HSE06 predicts that RbAuTeSe2 [C2/c] has an average electron effective mass of 0.27 mₑ. PBEsol+DMFT gives CrZn12 [Im-3] (lattice fixed to that of CrAl12) a largest persistent d-electron local moment in the paramagnet of 2.958 μB and a highest instantaneous on-site magnetic moment of the d electrons of 3.293 μB. r2SCAN predicts that LiLaRu2O6 [P4/mmm] has a cell volume per atom of 11.9 Å³ per atom. PBEsol+DMFT predicts that TaNbCo5Ni [P4/mmm] has a largest persistent d-electron local moment in the paramagnet of 0.237 μB, a highest instantaneous on-site magnetic moment of the d electrons of 1.726 μB and a quasiparticle mass enhancement factor m*/mb of 1.507. PET-OMat-S (machine-learned potential) predicts that Li2Ta2Se3S [P3m1] has an elastic stiffness coefficient c44 of 40.70 GPa, a Poisson's ratio (Voigt–Reuss–Hill average) of 0.240, a vL (polycrystal) of 4.213 km s⁻¹, a polycrystalline shear wave velocity of 2.465 km s⁻¹ and a Debye temperature (elastic) of 312.6 K. r2SCAN predicts that Mg7S2Se2Te3 [R3m] (-1.5% isotropic strain within the (11-20) plane) has a theoretical direct band gap of 2.064 eV. r2SCAN predicts that cubic double perovskite Ba2UZnO6 (+3% isotropic strain within the (001) plane) has a static εr of 33.1. r2SCAN gives Pt2CuAl [P2/m] a lattice constant a of 4.401 Å, a b of 2.863 Å, a length of lattice vector c of 4.827 Å, a density ρ of 14.07 g/cc, a mean nearest-neighbor separation of 2.613 Å and a β (conventional cell) of 111.2 °. PBE0-1/3 gives Li3AsO4 [P-43n] (+3% biaxial (001) strain at constant perpendicular cell length) a theoretical VBM–CBM gap of 7.41 eV. PBEsol gives NaAgH2S2 [Pm] a formation energy of -0.39 eV atom⁻¹. r2SCAN gives Hf3NiO [Cmcm] a DOS within ~0.2 eV of EF of 0.625 states/eV per atom. PET-OMat-S (machine-learned potential) gives Sr3Hg2P4 [C2/m] (+2% biaxial strain in the (010) plane) a cell volume per atom of 25.9 Å³ per atom. DD-r2SCANH gives Si2H7NS [Cc] (-0.75% isotropic strain within the (001) plane) (remark: doubtful: the cells may differ in a second way, such as a distortion that only some of them made, so their differences needn't come from the stated change) a theoretical direct band gap of 5.245 eV. HSE06 gives alpha′-Ag3In [Pm-3m] (-1.2% uniaxial strain along [110]) a DOS within ~0.2 eV of EF of 0.242 states/eV per atom and a ⟨vF⟩ of 14.60 10⁵ m/s. PBEsol predicts that MoCoGe [Pnma] (at 2 GPa) has a cell volume per atom of 13.0 Å³ per atom. MACE-MPA-0 (machine-learned potential) predicts that MoRh3Al2 [P4/mmm] (uniaxially strained by +1.5% along [001]) has a strain-induced change in total energy of 2.080 meV/atom and an axial stress under uniaxial loading (tensile positive) of 3.190 GPa.